{"compound": "SrPdFeAl5", "space_group": "#44", "method": "DFT (r2SCAN)", "density of states within about 0.2 eV of the Fermi level [states/eV per atom]": 0.382, "spin polarisation near the Fermi level [%]": -29.31, "shear modulus (Hill average) [GPa]": 48.60, "Young's modulus (Hill average) [GPa]": 119.6, "largest spin moment on one atom [μB]": 2.271, "Poisson's ratio (Hill average)": 0.230}
{"compound": "MgSn3N", "space_group": "Pm-3m", "method": "MS0", "density of states within about 0.2 eV of the Fermi level [states/eV per atom]": 0.825}
{"compound": "Ti7InN2", "space_group": "Fm-3m", "method": "rMS-RPBEl", "density of states within about 0.2 eV of the Fermi level [states/eV per atom]": 1.062}
{"compound": "TaW2S2Se4", "space_group": "#156", "method": "TM", "density of states within about 0.2 eV of the Fermi level [states/eV per atom]": 0.307}
{"compound": "AgAuS2", "space_group": "#12", "method": "PBEsol+D3(BJ)", "density of states within about 0.2 eV of the Fermi level [states/eV per atom]": 0.173, "mean Fermi velocity [10⁵ m/s]": 4.737}
{"compound": "TiPd2", "space_group": "#139", "method": "MS2", "density of states within about 0.2 eV of the Fermi level [states/eV per atom]": 0.680, "mean Fermi velocity [10⁵ m/s]": 3.407}
{"compound": "ErAgTe2", "space_group": "#113", "method": "DFT (r2SCAN)", "density of states within about 0.2 eV of the Fermi level [states/eV per atom]": 1.063, "spin polarisation near the Fermi level [%]": -96.60, "largest spin moment on one atom [μB]": 2.894}
{"compound": "Nb3Ir3Ge2Si", "space_group": "#189", "method": "r2SCAN-L", "remark": "doubtful: the average over energy may be far from the value at the Fermi level itself, and can even change the other way", "density of states within about 0.2 eV of the Fermi level [states/eV per atom]": 0.914}
{"compound": "Ta5WFe4", "space_group": "P4/mmm", "system": "at 3 GPa", "method": "DFT-PBEsol", "density of states within about 0.2 eV of the Fermi level [states/eV per atom]": 0.770, "spin polarisation near the Fermi level [%]": 53.28, "largest spin moment on one atom [μB]": 1.049}
{"compound": "Co3Zn4", "space_group": "#166", "method": "r2SCAN+rVV10", "remark": "doubtful: the cells may differ in a second way, such as a distortion that only some of them made, so their differences needn't come from the stated change", "density of states within about 0.2 eV of the Fermi level [states/eV per atom]": 0.543}
{"compound": "Cs4RbKAs2", "space_group": "P-6m2", "system": "on the lattice of Cs4RbKSb2", "method": "DFT-PBEsol", "density of states within about 0.2 eV of the Fermi level [states/eV per atom]": 0.639}
{"compound": "PtV2Ge4", "space_group": "#166", "system": "on the lattice of PtNi2Ge4", "method": "DFT (r2SCAN)", "density of states within about 0.2 eV of the Fermi level [states/eV per atom]": 0.542, "spin polarisation near the Fermi level [%]": 79.54, "largest spin moment on one atom [μB]": 1.895}
{"compound": "AuNiP", "space_group": "#129", "method": "HSEsol", "density of states within about 0.2 eV of the Fermi level [states/eV per atom]": 0.496}
{"compound": "Ca2Cu3PdGe2P2", "space_group": "#5", "system": "+2.4% biaxial strain in the (001) plane", "method": "DFT (r2SCAN)", "density of states within about 0.2 eV of the Fermi level [states/eV per atom]": 0.248, "energy relative to the unstrained cell [meV/atom]": 8.729, "mean in-plane stress, positive in tension [GPa]": 3.595}
{"compound": "Co2AuCu2In", "space_group": "#156", "system": "at 8 GPa", "method": "r2SCAN-L", "density of states within about 0.2 eV of the Fermi level [states/eV per atom]": 0.721, "spin polarisation near the Fermi level [%]": -50.03, "largest spin moment on one atom [μB]": 1.189}
{"compound": "Ag2Te2Se", "space_group": "#12", "system": "-3% biaxial strain in the (001) plane", "method": "LAK", "density of states within about 0.2 eV of the Fermi level [states/eV per atom]": 0.466}
{"compound": "Pd2S3", "space_group": "#166", "system": "at 4.5 GPa", "method": "rev-vdW-DF2", "density of states within about 0.2 eV of the Fermi level [states/eV per atom]": 0.302}
{"compound": "TiAl2", "space_group": "#65", "system": "+6.75% shear strain between [001] and [010]", "method": "v2-sregTM", "density of states within about 0.2 eV of the Fermi level [states/eV per atom]": 0.448}
{"compound": "Ag4Si3", "space_group": "I4mm", "method": "BEEF-vdW", "density of states within about 0.2 eV of the Fermi level [states/eV per atom]": 0.363}
{"compound": "GdPd2P2", "space_group": "#139", "method": "hybrid DFT (HSE06)", "density of states within about 0.2 eV of the Fermi level [states/eV per atom]": 0.189, "spin polarisation near the Fermi level [%]": 0.57, "largest spin moment on one atom [μB]": 6.896}
{"compound": "ScPt3Ge", "space_group": "#99", "method": "HISS", "density of states within about 0.2 eV of the Fermi level [states/eV per atom]": 0.310}
{"compound": "VSn", "space_group": "#198", "method": "DFT-PBEsol", "density of states within about 0.2 eV of the Fermi level [states/eV per atom]": 0.705, "shear modulus (Hill average) [GPa]": 38.49, "Young's modulus (Hill average) [GPa]": 105.5, "elastic constant C11 [GPa]": 214.9, "elastic constant C12 [GPa]": 95.72, "elastic constant C44 [GPa]": 28.53}
{"compound": "Ag9Cu", "space_group": "#83", "system": "+3% biaxial strain in the (100) plane", "method": "AM05", "density of states within about 0.2 eV of the Fermi level [states/eV per atom]": 0.269}
{"compound": "Ca8Co", "space_group": "#225", "method": "TPSS", "remark": "doubtful", "density of states within about 0.2 eV of the Fermi level [states/eV per atom]": 0.805}